When Y substituting for Sc in Ba3Sc2ZrO9 in P-3m1 (1 in 4) is calculated with PBEsol, the D(E) averaged from about 0.4 eV below to about 0.4 eV above EF is 0.835 states/eV per atom.
When W substituting for Hf (14-fold site) in Hf6BGe2 in P31m (1 in 18) is calculated with HSE12s, the D(E) averaged from about 0.4 eV below to about 0.4 eV above EF is 0.330 states/eV per atom.
We ran revTPSS on Cu₄NiAgAl₆ in I4/mmm, No. 139 and found that its D(E) averaged from about 0.4 eV below to about 0.4 eV above EF is 0.225 states/eV per atom.
When a silicon substitutional on carbon in vanadium aluminium carbide MAX phase (site fraction 1/8) is calculated with PBEsol, the D(E) averaged from about 0.4 eV below to about 0.4 eV above EF is 0.597 states/eV per atom.
When a platinum substitutional on copper in Sc₃Cu₃SiGe₂ in P31m, No. 157 (site fraction 1/9) is calculated with HSE12, the D(E) averaged from about 0.4 eV below to about 0.4 eV above EF is 0.162 states/eV per atom.
When a neutral palladium vacancy (next to 1 In, 7 Pd and 3 Sn) in Pd₈InSn₂ in Immm, No. 71 (33 atoms/cell) is calculated with HSE06, the D(E) averaged from about 0.4 eV below to about 0.4 eV above EF is 0.263 states/eV per atom.
When an iron substitutional on platinum in PtAuCuIn in I4̄m2, No. 119 (site fraction 1/8) is calculated with PBEsol, the D(E) averaged from about 0.4 eV below to about 0.4 eV above EF is 0.355 states/eV per atom, the degree of spin polarisation around EF is -14.02 % and the largest on-site spin moment is 2.486 μB.
We ran HSE06 on an isolated sheet of Nb₂Se₃ and found that its D(E) averaged from about 0.4 eV below to about 0.4 eV above EF is 0.302 states/eV per atom.
When Li₃LaNb₄O₁₂ in Im3̄, No. 204 is calculated with SCAN+rVV10, the D(E) averaged from about 0.4 eV below to about 0.4 eV above EF is 0.195 states/eV per atom.
We ran r²SCAN on a neutral aluminum vacancy (site 1 of 3) in TiCu₂Al in P4mm, No. 99 (48 atoms/cell) and found that its D(E) averaged from about 0.4 eV below to about 0.4 eV above EF is 0.449 states/eV per atom.
We ran AM05 on TiTaGe in P31m, No. 157 and found that its D(E) averaged from about 0.4 eV below to about 0.4 eV above EF is 0.793 states/eV per atom.
We ran HISS on a neutral chromium vacancy in CaCr₂B₆ in Immm, No. 71 (27 atoms/cell) and found that its D(E) averaged from about 0.4 eV below to about 0.4 eV above EF is 0.222 states/eV per atom.
We ran PBEsol on a neutral carbon interstitial in Ti₄CuSe₈ in I4̄m2, No. 119 (26 atoms/cell) and found that its D(E) averaged from about 0.4 eV below to about 0.4 eV above EF is 0.355 states/eV per atom.
We ran rev-vdW-DF2 on Au₃Cu₂Zn₃ in P6̄2m, No. 189 and found that its D(E) averaged from about 0.4 eV below to about 0.4 eV above EF is 0.302 states/eV per atom.
When an arsenic substitutional on tellurium (site 2 of 3) in HfPt₃Se₅Te₃ in P3m1, No. 156 (site fraction 1/9) is calculated with rVV10, the D(E) averaged from about 0.4 eV below to about 0.4 eV above EF is 0.307 states/eV per atom.
We ran HSE06 on neutral interstitial oxygen in CoPdO₃ in R3̄, No. 148 (40 atoms/cell) (remark: doubtful: a missing or small moment may come from starting with too little spin, or none) and found that its D(E) averaged from about 0.4 eV below to about 0.4 eV above EF is 0.448 states/eV per atom.
We ran r2SCAN+D3(BJ) on an arsenic substitutional on selenium in Zr₃Se₂Te₄ in P3̄m1, No. 164 (site fraction 1/8) and found that its D(E) averaged from about 0.4 eV below to about 0.4 eV above EF is 0.224 states/eV per atom.
When Mg₃Sc₄Cu in P4/mmm, No. 123 is calculated with HSE06, the D(E) averaged from about 0.4 eV below to about 0.4 eV above EF is 0.605 states/eV per atom.
When YGaAl₂ in P4/mmm, No. 123 is calculated with LDA, the D(E) averaged from about 0.4 eV below to about 0.4 eV above EF is 0.343 states/eV per atom.
We ran r2SCAN+SOC on AgCu9 in Cmmm and found that its D(E) averaged from about 0.4 eV below to about 0.4 eV above EF is 0.271 states/eV per atom.
We ran optB86b-vdW on CuAgB2F10 in P4 and found that its D(E) averaged from about 0.4 eV below to about 0.4 eV above EF is 0.305 states/eV per atom, its degree of spin polarisation around EF is -53.19 % and its largest on-site spin moment is 0.734 μB.
When SrPb3Cu2O4F4 in Amm2 is calculated with PBEsol, the D(E) averaged from about 0.4 eV below to about 0.4 eV above EF is 0.293 states/eV per atom and the ΔE_mix vs. I4/mmm Sr₂CuO₂F₂ and I4/mmm Pb₂CuO₂F₂ is -2.987 meV per atom.
When ordered YP₀.₈Sb₀.₂ in R3̄m, No. 166 is calculated with PBEsol, the D(E) averaged from about 0.4 eV below to about 0.4 eV above EF is 0.183 states/eV per atom.
We ran PBEsol on a cadmium substitutional on zinc (next to 4 Mg and 8 Pt) in ordered Mg₀.₂₅Zn₀.₇₅Pt in I4/mmm, No. 139 (site fraction 1/15) and found that its D(E) averaged from about 0.4 eV below to about 0.4 eV above EF is 0.235 states/eV per atom.